Calculated properties

* HfZr3O8 (space group Amm2), +1% biaxial strain in the (010) plane: r2SCAN meta-GGA mean electron mass 0.90 m_e
* ordered GaSe0.5S0.5, 2D sheet, -1% in-plane biaxial strain: r2SCAN meta-GGA (remark: doubtful) mean electron mass 0.51 m_e
* tetragonal O2 Pb1 Zn1 (space group P4mm), -3% [100] uniaxial strain: rev-vdW-DF2 (remark: doubtful) mean electron mass 0.61 m_e
* Ag2GaAlO4 (space group C2/m), at 15 GPa: mBJ mean electron mass 0.39 m_e
* Ga2AlPAs2 (space group I-4m2), -3.6% biaxial strain in the (100) plane: PBEsol+D3(BJ) mean electron mass 0.34 m_e
* rhombohedral Al1 Lu1 O6 Sc1 Y1 (space group R3): r2SCAN meta-GGA mean electron mass 2.11 m_e
* monoclinic O5 Sn1 W1 (space group Pm), biaxially strained by -0.8% in the (001) plane: GGA-PBE (remark: doubtful) mean electron mass 0.63 m_e
* rhombohedral H1 Li1 O6 Ta2 (space group R3): r2SCAN meta-GGA (remark: doubtful) mean electron mass 1.43 m_e
* orthorhombic Ba2 O6 Pb1 Ti1 (space group Amm2): TPSS mean electron mass 0.51 m_e
* AlCu2InO4 (space group P-3m1): r²SCAN+D3(BJ) mean electron mass 0.56 m_e
* BaSrTi2O6 (space group P4/mmm), +1.5% uniaxial strain along [001]: GGA-PBEsol mean electron mass 0.55 m_e
* orthorhombic P2 Se5 (space group Fdd2), biaxially strained by +1.2% in the (100) plane: PBE+rVV10L mean electron mass 0.52 m_e
* tetragonal Al2 In1 N4 Sc1 (space group P4/mmm): r2SCAN meta-GGA (remark: doubtful) mean electron mass 0.33 m_e
* cubic O3 Pb1 Ti1 (space group Pm-3m), in the unit cell of PbHfO3: r²SCAN+SOC (remark: doubtful) mean electron mass 0.83 m_e
* orthorhombic Ba2 In1 Se5 Y1 (space group Cmc21), biaxially strained by +1% in the (001) plane: GGA-PBE mean electron mass 0.22 m_e
* rhombohedral Al2 Ga1 In1 O6 (space group R3), +2.4% uniaxial deformation along [0001], cell otherwise fixed: GGA-PBEsol mean electron mass 0.29 m_e
* tetragonal O6 Pb2 Sn1 Ti1 (space group P4mm), -3.6% uniaxial deformation along [001], cell otherwise fixed: DFT-LDA mean electron mass 0.43 m_e
* trigonal Cd1 Pb1 Se1 Te1 (space group P3m1): GGA-PBE mean electron mass 0.36 m_e
* Si2N2O (space group Cmc21), +1% uniaxial strain along [100]: GGA-PBE mean electron mass 0.45 m_e
* rhombohedral Al1 Ga1 In2 O6 (space group R3): GGA-PBE mean electron mass 0.21 m_e
* monoclinic Al1 In1 S3 (space group Cm): revPBE+D3(BJ) mean electron mass 0.36 m_e
* trigonal Cd2 Mg1 S4 Zn1 (space group P3m1), +1% [1-100] uniaxial strain: GGA-PBEsol mean electron mass 0.17 m_e
* monoclinic Hf3 N4 O6 Zr3 (space group Cm), strained +1.5% in shear between [001] and [100]: r2SCAN meta-GGA mean electron mass 1.17 m_e
* CsYF4 (space group R-3m): GGA-PBE mean electron mass 0.48 m_e